DFT results

1. TaWN2 (100) surface (Imm2), 4.3 Å thick film: optB88-vdW density of states within about 0.2 eV of the Fermi level 0.898 states/eV per atom
2. PtPdNi2 (110) surface (Pmmm), 8.7 Å thick film: DFT-LDA density of states within about 0.2 eV of the Fermi level 1.820 states/eV per atom, spin polarisation near the Fermi level -58.80 %, largest spin moment on one atom 0.781 μB
3. GaAl4, (001) film, about 12 Å thick ({311} on the underlying cubic axes), with Zn for the outermost Al: GGA-PBEsol (remark: doubtful) density of states within about 0.2 eV of the Fermi level 0.414 states/eV per atom
4. WSiC2 (11-20) surface (P3m1), 9.3 Å thick film: DFT-LDA density of states within about 0.2 eV of the Fermi level 0.353 states/eV per atom